[HSE06] TiSr2BaO5 (Immm): electronic permittivity = 4.01, refractive index = 2.00, birefringence = 0.055, reflectance below the gap = 0.112, electronic polarisability = 16.3 Å³ per formula unit